Q: What does HSE06-D3(BJ)//r²SCAN+rVV10 give for the reaction HfI3* + F* → HfFI3(g) at the added Hf atom (originally bonded to 6 F) on HfF4(100) carrying one additional HfF4 formula unit (1.52 nm² supercell) (remark: not checked against measurements)?
A: The desorption energy (E_des) of the etch product is 1.74 eV.

Q: What does r²SCAN molecular dynamics give for the recoil ejection of Hf from the surface of monoclinic HfO2 (-111) surface, originally unterminated, in which S replaces O at 6.9 per square nanometre (outward normal impulse on the hafnium atom, bound to the surface via 5 sulfur neighbors and recessed 1.21 Å from the highest atom, recoil energy 16.09 eV, one trajectory in a 1.31 nm² cell at 0 K)?
A: The change in potential energy ΔU at t = 13.99 fs is 1.40 eV, the change in potential energy ΔU at t = 25.63 fs is 2.27 eV, the change in potential energy ΔU at t = 40.42 fs is 3.58 eV, the change in potential energy ΔU at t = 53.45 fs is 4.84 eV, the change in potential energy ΔU at t = 70.38 fs is 5.45 eV and the change in potential energy ΔU at t = 88.38 fs is 6.63 eV.